Relaxed structures from a DFT study of Ti on Al's site at the threading edge (a-type) dislocation in AlN (P63mc)

They can include metastable forms and reference structures, such as a clean host or a free molecule. Learned potentials proposed many of the starting structures, and made any amorphous part.

The defect in the dipole's cell (Al339N340Ti, charge +1), relaxed in r2SCAN:
680
Lattice="26.4386 0 -0.0002 1.6211 26.9622 -0.0001 0 0 9.9566" pbc="T T T"
Al 1.503 16.702 -0.001
Al 23.374 19.023 0.02
Al 26.277 19.344 0.017
Al 2.838 19.523 0.003
Al 27.44 22.109 0.008
Al 24.303 22.008 0.084
N 8.972 9.057 1.821
N 18.941 0.176 1.902
N 22.21 0.168 1.903
N 15.639 0.322 1.9
N 25.524 0.289 1.901
N 2.406 0.451 1.9
N 12.313 0.529 1.9
N 5.723 0.609 1.9
N 9.015 0.654 1.901
N 20.584 2.817 1.896
N 23.826 2.845 1.898
N 17.343 2.88 1.897
N 0.669 2.962 1.898
N 14.053 3.039 1.899
N 3.986 3.128 1.899
N 7.347 3.317 1.902
N 10.7 3.27 1.901
N 19.017 5.504 1.893
N 22.198 5.481 1.892
N 25.391 5.539 1.895
N 15.817 5.61 1.897
N 2.184 5.677 1.899
N 12.546 5.817 1.904
N 5.484 5.896 1.907
N 8.986 6.243 1.931
N 20.658 8.177 1.884
N 23.724 8.193 1.885
N 17.611 8.26 1.883
N 26.775 8.304 1.885
N 14.62 8.435 1.88
N 3.328 8.502 1.881
N 11.738 8.709 1.858
N 6.192 8.788 1.855
N 19.197 10.929 1.876
N 22.182 10.878 1.877
N 25.165 10.964 1.879
N 16.256 11.109 1.877
N 1.665 11.167 1.881
N 13.354 11.348 1.872
N 4.571 11.408 1.873
N 7.475 11.632 1.857
N 10.469 11.608 1.857
N 20.696 13.582 1.868
N 23.648 13.607 1.872
N 17.784 13.78 1.874
N 26.555 13.837 1.882
N 14.879 14.016 1.876
N 3.033 14.063 1.881
N 11.959 14.228 1.87
N 5.969 14.254 1.873
N 8.968 14.311 1.869
N 22.157 16.206 1.852
N 19.297 16.428 1.866
N 25.016 16.494 1.884
N 1.492 16.726 1.888
N 16.406 16.689 1.876
N 4.447 16.9 1.882
N 13.468 16.88 1.876
N 7.453 16.989 1.878
N 10.475 16.983 1.876
N 20.838 19.06 1.863
N 23.405 19.121 1.868
N 18.029 19.345 1.869
N 26.289 19.368 1.895
N 2.84 19.533 1.89
N 15.068 19.527 1.878
N 5.893 19.64 1.886
N 12.039 19.639 1.881
N 8.97 19.677 1.883
N 20.305 21.823 1.883
N 24.103 21.867 1.911
N 16.983 22.078 1.891
N 27.409 22.081 1.906
N 4.199 22.231 1.897
N 13.762 22.242 1.89
N 7.394 22.316 1.893
N 10.576 22.321 1.891
N 22.195 24.424 1.915
N 18.847 24.561 1.902
N 25.563 24.575 1.907
N 2.452 24.751 1.903
N 15.515 24.781 1.897
N 5.74 24.897 1.899
N 12.239 24.929 1.896
N 8.994 24.968 1.897
Ti 21.923 20.656 2.386
Al 18.952 1.993 2.476
Al 22.206 1.983 2.477
Al 15.669 2.131 2.475
Al 25.491 2.09 2.478
Al 2.361 2.246 2.478
Al 12.343 2.338 2.476
Al 5.695 2.415 2.477
Al 9.016 2.471 2.476
Al 20.601 4.619 2.478
Al 23.806 4.646 2.478
Al 17.395 4.682 2.477
Al 0.599 4.756 2.48
Al 14.145 4.836 2.48
Al 3.876 4.917 2.482
Al 7.251 5.116 2.495
Al 10.815 5.058 2.505
Al 19.106 7.301 2.481
Al 22.194 7.277 2.481
Al 25.286 7.335 2.482
Al 16.048 7.406 2.482
Al 1.91 7.467 2.485
Al 13.054 7.59 2.484
Al 4.896 7.658 2.485
Al 10.208 7.898 2.486
Al 7.696 7.958 2.496
Al 20.675 9.964 2.48
Al 23.697 9.98 2.482
Al 17.673 10.052 2.479
Al 26.696 10.097 2.483
Al 14.724 10.235 2.477
Al 3.203 10.298 2.48
Al 11.823 10.492 2.472
Al 6.099 10.556 2.475
Al 8.965 10.756 2.472
Al 22.178 12.65 2.48
Al 19.188 12.705 2.478
Al 25.162 12.742 2.482
Al 16.26 12.904 2.475
Al 1.646 12.961 2.481
Al 13.353 13.139 2.474
Al 4.56 13.19 2.478
Al 7.482 13.38 2.478
Al 10.444 13.36 2.476
Al 20.671 15.334 2.478
Al 23.66 15.362 2.483
Al 17.771 15.564 2.474
Al 26.549 15.626 2.484
Al 14.876 15.81 2.475
Al 3.026 15.851 2.483
Al 5.975 16.025 2.48
Al 11.944 16.003 2.477
Al 8.963 16.079 2.478
Al 22.159 17.914 2.474
Al 19.331 18.195 2.473
Al 24.927 18.28 2.482
Al 1.405 18.514 2.489
Al 16.481 18.482 2.473
Al 4.4 18.682 2.482
Al 13.518 18.665 2.475
Al 7.442 18.769 2.478
Al 10.494 18.763 2.476
Al 18.513 21.086 2.457
Al 25.842 21.118 2.465
Al 2.643 21.309 2.477
Al 15.31 21.302 2.467
Al 5.824 21.423 2.477
Al 12.141 21.422 2.472
Al 8.985 21.462 2.475
Al 20.475 23.65 2.468
Al 23.921 23.661 2.474
Al 17.117 23.868 2.469
Al 27.282 23.869 2.479
Al 4.135 24.019 2.478
Al 13.838 24.033 2.472
Al 7.383 24.106 2.476
Al 10.605 24.113 2.474
Al 22.194 26.27 2.476
Al 18.881 26.381 2.472
Al 25.516 26.385 2.474
Al 2.405 26.545 2.478
Al 15.554 26.583 2.473
Al 5.717 26.694 2.477
Al 12.26 26.732 2.474
Al 8.997 26.769 2.475
N 10.242 7.816 4.343
N 7.668 7.856 4.344
N 8.962 10.726 4.329
N 22.158 17.877 4.332
N 19.334 18.164 4.339
N 21.705 20.621 4.286
N 18.953 2.007 4.388
N 22.207 2.001 4.388
N 25.492 2.118 4.386
N 15.668 2.152 4.388
N 2.361 2.273 4.388
N 5.696 2.44 4.392
N 12.338 2.363 4.391
N 9.015 2.494 4.392
N 20.603 4.63 4.381
N 17.399 4.693 4.383
N 23.805 4.66 4.382
N 0.594 4.774 4.383
N 3.869 4.938 4.388
N 14.149 4.854 4.387
N 7.256 5.141 4.395
N 10.79 5.096 4.393
N 19.111 7.299 4.372
N 22.194 7.278 4.373
N 25.28 7.335 4.373
N 16.062 7.396 4.37
N 1.894 7.459 4.371
N 4.861 7.631 4.364
N 13.083 7.565 4.364
N 17.667 10.038 4.367
N 20.673 9.958 4.368
N 23.699 9.974 4.369
N 26.701 10.084 4.37
N 14.718 10.214 4.366
N 3.206 10.278 4.368
N 6.101 10.526 4.354
N 11.818 10.464 4.356
N 22.179 12.641 4.364
N 19.177 12.69 4.362
N 25.175 12.727 4.367
N 1.659 12.942 4.371
N 16.244 12.882 4.364
N 13.338 13.117 4.363
N 4.572 13.17 4.365
N 10.434 13.34 4.353
N 7.487 13.361 4.353
N 20.663 15.316 4.352
N 23.673 15.343 4.359
N 17.759 15.542 4.36
N 26.561 15.606 4.373
N 3.034 15.835 4.373
N 14.865 15.79 4.365
N 5.98 16.013 4.366
N 11.935 15.988 4.362
N 8.961 16.069 4.362
N 24.944 18.251 4.37
N 1.399 18.504 4.383
N 16.488 18.465 4.365
N 4.398 18.677 4.377
N 13.522 18.655 4.369
N 7.441 18.766 4.373
N 10.494 18.759 4.37
N 18.541 21.093 4.388
N 25.876 21.129 4.39
N 2.64 21.318 4.39
N 15.326 21.307 4.383
N 5.821 21.432 4.384
N 12.148 21.428 4.38
N 8.987 21.47 4.38
N 20.484 23.647 4.394
N 23.941 23.701 4.394
N 17.125 23.887 4.387
N 27.279 23.892 4.398
N 4.132 24.04 4.39
N 13.841 24.05 4.385
N 7.382 24.124 4.386
N 10.607 24.129 4.384
N 22.197 26.279 4.397
N 18.882 26.4 4.39
N 25.52 26.423 4.387
N 2.404 26.574 4.39
N 15.553 26.608 4.388
N 5.718 26.72 4.39
N 8.998 26.791 4.388
N 12.258 26.753 4.388
Al 12.553 5.825 4.941
Al 5.467 5.905 4.939
Al 8.973 6.302 4.864
Al 8.969 8.998 4.942
Al 18.936 0.206 4.964
Al 22.213 0.205 4.967
Al 25.536 0.335 4.968
Al 15.63 0.353 4.963
Al 2.413 0.486 4.967
Al 5.726 0.635 4.964
Al 12.307 0.557 4.962
Al 9.013 0.677 4.962
Al 20.584 2.841 4.964
Al 17.34 2.903 4.962
Al 23.829 2.873 4.964
Al 0.672 2.994 4.964
Al 14.049 3.066 4.96
Al 3.986 3.157 4.962
Al 7.346 3.341 4.955
Al 10.697 3.301 4.954
Al 19.02 5.515 4.962
Al 22.198 5.494 4.964
Al 15.824 5.62 4.958
Al 25.389 5.554 4.962
Al 2.175 5.69 4.958
Al 20.658 8.174 4.966
Al 23.724 8.19 4.967
Al 17.612 8.252 4.966
Al 26.773 8.297 4.967
Al 14.623 8.418 4.965
Al 3.322 8.485 4.966
Al 6.197 8.748 4.957
Al 11.734 8.675 4.955
Al 19.188 10.913 4.968
Al 22.182 10.865 4.97
Al 25.173 10.947 4.971
Al 1.677 11.145 4.969
Al 16.243 11.087 4.965
Al 13.339 11.322 4.962
Al 4.584 11.382 4.966
Al 7.484 11.602 4.962
Al 10.454 11.577 4.96
Al 20.686 13.558 4.971
Al 23.658 13.582 4.975
Al 17.764 13.751 4.965
Al 26.574 13.808 4.972
Al 3.051 14.037 4.97
Al 14.859 13.989 4.964
Al 5.983 14.232 4.967
Al 11.942 14.205 4.964
Al 8.966 14.293 4.964
Al 22.158 16.166 4.974
Al 19.279 16.387 4.967
Al 25.034 16.445 4.979
Al 1.507 16.701 4.978
Al 16.391 16.661 4.965
Al 4.459 16.883 4.974
Al 13.456 16.86 4.967
Al 7.457 16.978 4.969
Al 10.47 16.97 4.967
Al 20.842 18.978 4.95
Al 18.037 19.314 4.97
Al 26.29 19.346 4.995
Al 2.843 19.523 4.982
Al 15.073 19.512 4.969
Al 5.896 19.637 4.973
Al 12.041 19.633 4.968
Al 8.972 19.676 4.969
Al 20.271 21.841 4.955
Al 16.98 22.094 4.966
Al 27.456 22.109 4.985
Al 4.21 22.248 4.975
Al 7.399 22.328 4.969
Al 10.578 22.332 4.967
Al 13.763 22.253 4.966
Al 22.196 24.46 4.975
Al 18.834 24.596 4.966
Al 25.6 24.655 4.981
Al 2.466 24.789 4.974
Al 15.508 24.807 4.964
Al 5.746 24.923 4.969
Al 12.237 24.949 4.964
Al 8.996 24.987 4.966
Al 23.414 18.958 5.052
Al 24.402 22.053 5.094
N 11.738 8.708 6.836
N 6.192 8.788 6.833
N 8.972 9.057 6.799
N 7.475 11.632 6.835
N 10.468 11.608 6.836
N 20.695 13.58 6.846
N 11.958 14.228 6.849
N 8.968 14.311 6.847
N 22.157 16.203 6.829
N 19.288 16.415 6.846
N 20.808 19.02 6.813
N 18.943 0.175 6.88
N 22.212 0.172 6.882
N 15.642 0.319 6.879
N 25.528 0.298 6.879
N 2.408 0.453 6.878
N 12.314 0.529 6.878
N 5.724 0.609 6.879
N 9.015 0.654 6.879
N 20.583 2.818 6.875
N 23.826 2.847 6.876
N 17.344 2.879 6.875
N 0.671 2.965 6.876
N 14.054 3.039 6.877
N 3.987 3.129 6.878
N 7.347 3.317 6.881
N 10.701 3.269 6.879
N 19.017 5.504 6.871
N 22.198 5.482 6.871
N 25.392 5.54 6.873
N 15.817 5.61 6.875
N 2.185 5.678 6.878
N 12.546 5.817 6.882
N 5.484 5.897 6.886
N 8.986 6.243 6.909
N 20.658 8.177 6.862
N 23.724 8.193 6.863
N 17.611 8.259 6.861
N 26.775 8.305 6.864
N 14.619 8.434 6.858
N 3.328 8.503 6.859
N 19.197 10.928 6.854
N 22.182 10.878 6.855
N 25.165 10.965 6.858
N 16.255 11.108 6.855
N 1.665 11.168 6.86
N 13.354 11.347 6.85
N 4.571 11.408 6.851
N 23.648 13.609 6.851
N 17.781 13.775 6.852
N 26.554 13.842 6.862
N 14.878 14.015 6.854
N 3.033 14.063 6.859
N 5.969 14.254 6.851
N 25.011 16.508 6.864
N 1.491 16.727 6.865
N 16.403 16.686 6.855
N 4.447 16.9 6.86
N 13.467 16.88 6.854
N 7.453 16.989 6.856
N 10.474 16.983 6.854
N 23.379 19.169 6.874
N 18.016 19.339 6.851
N 26.289 19.375 6.873
N 2.841 19.533 6.869
N 15.064 19.526 6.856
N 5.893 19.64 6.865
N 12.037 19.639 6.859
N 8.97 19.677 6.861
N 20.341 21.802 6.873
N 24.232 21.925 6.883
N 16.99 22.075 6.872
N 27.433 22.085 6.886
N 4.205 22.232 6.876
N 13.764 22.241 6.87
N 7.396 22.316 6.871
N 10.576 22.321 6.869
N 22.21 24.425 6.892
N 18.855 24.554 6.882
N 25.579 24.602 6.888
N 2.458 24.756 6.881
N 15.517 24.779 6.876
N 5.741 24.898 6.877
N 12.24 24.928 6.875
N 8.995 24.968 6.875
Al 8.965 10.756 7.45
Al 22.136 17.915 7.445
Al 19.324 18.185 7.447
Al 21.788 20.538 7.425
Al 18.53 21.078 7.432
Al 15.314 21.301 7.446
Al 20.495 23.625 7.441
Al 17.123 23.865 7.448
Al 18.952 1.992 7.454
Al 22.206 1.985 7.455
Al 15.67 2.129 7.454
Al 25.493 2.095 7.457
Al 2.362 2.247 7.457
Al 12.344 2.337 7.455
Al 5.695 2.415 7.456
Al 9.016 2.471 7.455
Al 20.601 4.62 7.456
Al 23.806 4.647 7.457
Al 17.395 4.682 7.456
Al 0.6 4.757 7.458
Al 14.146 4.836 7.458
Al 3.877 4.918 7.46
Al 7.252 5.116 7.473
Al 10.815 5.057 7.484
Al 19.106 7.301 7.459
Al 22.194 7.277 7.459
Al 25.286 7.335 7.461
Al 16.048 7.405 7.46
Al 1.911 7.467 7.463
Al 13.053 7.59 7.462
Al 4.896 7.658 7.464
Al 10.207 7.898 7.465
Al 7.696 7.958 7.474
Al 20.675 9.964 7.458
Al 23.697 9.981 7.46
Al 17.672 10.051 7.458
Al 26.696 10.098 7.461
Al 14.723 10.234 7.455
Al 3.202 10.299 7.458
Al 11.822 10.492 7.45
Al 6.098 10.556 7.454
Al 19.188 12.704 7.456
Al 22.178 12.651 7.458
Al 25.162 12.744 7.461
Al 16.258 12.901 7.454
Al 1.645 12.964 7.46
Al 13.352 13.138 7.452
Al 4.56 13.191 7.457
Al 7.482 13.38 7.456
Al 10.444 13.36 7.455
Al 20.669 15.332 7.457
Al 23.658 15.366 7.463
Al 17.766 15.559 7.454
Al 26.544 15.633 7.463
Al 14.873 15.808 7.453
Al 3.024 15.851 7.461
Al 5.974 16.025 7.459
Al 11.943 16.002 7.455
Al 8.963 16.079 7.456
Al 24.912 18.304 7.469
Al 1.402 18.515 7.467
Al 16.475 18.48 7.453
Al 4.4 18.682 7.461
Al 13.516 18.665 7.454
Al 7.442 18.768 7.457
Al 10.493 18.763 7.455
Al 25.866 21.132 7.457
Al 2.651 21.311 7.459
Al 5.826 21.423 7.456
Al 12.142 21.422 7.451
Al 8.986 21.462 7.454
Al 23.943 23.666 7.456
Al 27.287 23.874 7.456
Al 4.137 24.02 7.457
Al 13.839 24.032 7.451
Al 7.383 24.107 7.455
Al 10.606 24.113 7.453
Al 22.197 26.268 7.453
Al 18.885 26.375 7.451
Al 25.521 26.397 7.457
Al 2.407 26.548 7.457
Al 15.556 26.582 7.451
Al 5.718 26.695 7.455
Al 12.26 26.731 7.452
Al 8.998 26.769 7.453
N 16.062 7.396 9.348
N 1.894 7.459 9.349
N 4.861 7.631 9.342
N 13.083 7.565 9.342
N 10.242 7.816 9.321
N 7.668 7.856 9.323
N 17.667 10.038 9.345
N 20.673 9.957 9.346
N 23.699 9.974 9.347
N 26.701 10.084 9.348
N 14.718 10.214 9.344
N 3.205 10.279 9.346
N 6.101 10.526 9.333
N 11.818 10.464 9.334
N 8.962 10.726 9.308
N 22.179 12.641 9.342
N 19.177 12.689 9.34
N 25.174 12.727 9.345
N 1.657 12.944 9.349
N 16.244 12.883 9.343
N 13.338 13.117 9.341
N 4.571 13.171 9.343
N 10.434 13.34 9.331
N 7.487 13.361 9.331
N 20.663 15.314 9.331
N 23.671 15.344 9.339
N 17.759 15.543 9.34
N 14.865 15.79 9.344
N 5.979 16.013 9.344
N 11.935 15.988 9.341
N 8.961 16.069 9.341
N 22.145 17.871 9.303
N 19.34 18.17 9.327
N 24.923 18.266 9.349
N 16.489 18.465 9.345
N 13.522 18.656 9.348
N 10.494 18.759 9.349
N 18.952 2.008 9.366
N 22.208 2 9.366
N 25.492 2.116 9.365
N 15.668 2.151 9.366
N 2.36 2.273 9.366
N 5.696 2.44 9.371
N 12.338 2.363 9.37
N 9.015 2.493 9.37
N 20.603 4.63 9.36
N 17.399 4.693 9.361
N 23.805 4.66 9.36
N 0.594 4.774 9.362
N 3.869 4.938 9.366
N 14.149 4.854 9.365
N 7.256 5.141 9.373
N 10.79 5.096 9.371
N 19.111 7.299 9.351
N 22.195 7.278 9.352
N 25.28 7.335 9.352
N 26.554 15.612 9.351
N 3.031 15.836 9.351
N 1.391 18.505 9.361
N 4.394 18.677 9.356
N 7.44 18.766 9.351
N 21.801 20.614 9.384
N 18.558 21.089 9.364
N 25.852 21.132 9.392
N 2.633 21.318 9.373
N 15.33 21.306 9.361
N 5.819 21.432 9.363
N 12.149 21.428 9.358
N 8.986 21.47 9.359
N 20.492 23.645 9.37
N 23.931 23.697 9.382
N 17.127 23.886 9.365
N 27.277 23.891 9.375
N 4.131 24.039 9.369
N 13.842 24.049 9.363
N 7.382 24.124 9.364
N 10.607 24.128 9.362
N 22.196 26.281 9.374
N 18.883 26.398 9.368
N 25.518 26.417 9.372
N 2.404 26.573 9.369
N 15.553 26.607 9.367
N 5.717 26.719 9.368
N 8.998 26.791 9.367
N 12.258 26.753 9.366
Al 8.973 6.302 9.842
Al 18.936 0.206 9.942
Al 22.212 0.203 9.945
Al 25.534 0.331 9.947
Al 15.631 0.352 9.94
Al 2.412 0.485 9.945
Al 5.726 0.634 9.942
Al 12.307 0.556 9.94
Al 9.013 0.676 9.94
Al 20.584 2.841 9.943
Al 17.34 2.903 9.941
Al 23.828 2.873 9.943
Al 0.672 2.993 9.942
Al 14.05 3.066 9.938
Al 3.986 3.156 9.94
Al 7.346 3.341 9.933
Al 10.697 3.301 9.932
Al 19.02 5.515 9.941
Al 22.198 5.494 9.942
Al 15.824 5.62 9.936
Al 25.389 5.554 9.94
Al 2.174 5.69 9.936
Al 12.553 5.825 9.919
Al 5.467 5.905 9.917
Al 20.658 8.174 9.945
Al 23.724 8.19 9.945
Al 17.612 8.252 9.944
Al 26.773 8.297 9.945
Al 14.623 8.418 9.943
Al 3.322 8.486 9.945
Al 6.197 8.748 9.935
Al 11.734 8.675 9.934
Al 8.969 8.998 9.92
Al 19.188 10.912 9.947
Al 22.182 10.865 9.948
Al 25.173 10.947 9.949
Al 1.676 11.146 9.947
Al 16.243 11.087 9.943
Al 13.339 11.322 9.941
Al 4.583 11.382 9.944
Al 7.484 11.602 9.94
Al 10.454 11.577 9.939
Al 20.686 13.558 9.949
Al 17.765 13.752 9.944
Al 26.571 13.812 9.949
Al 3.05 14.038 9.948
Al 14.859 13.989 9.942
Al 5.982 14.232 9.946
Al 11.942 14.205 9.942
Al 8.966 14.293 9.942
Al 19.282 16.391 9.942
Al 16.391 16.661 9.943
Al 13.456 16.86 9.945
Al 7.457 16.978 9.947
Al 10.47 16.97 9.945
Al 20.851 18.994 9.927
Al 18.04 19.317 9.943
Al 15.075 19.513 9.947
Al 12.041 19.633 9.947
Al 8.971 19.676 9.948
Al 20.31 21.832 9.913
Al 16.988 22.092 9.94
Al 7.398 22.328 9.948
Al 10.578 22.332 9.945
Al 13.765 22.252 9.944
Al 22.191 24.463 9.948
Al 18.839 24.591 9.938
Al 15.509 24.806 9.942
Al 5.745 24.922 9.947
Al 12.237 24.948 9.943
Al 8.996 24.987 9.944
Al 23.658 13.583 9.952
Al 22.157 16.17 9.95
Al 25.024 16.459 9.954
Al 4.457 16.883 9.952
Al 5.894 19.637 9.952
Al 4.206 22.247 9.953
Al 25.59 24.638 9.954
Al 2.463 24.786 9.951
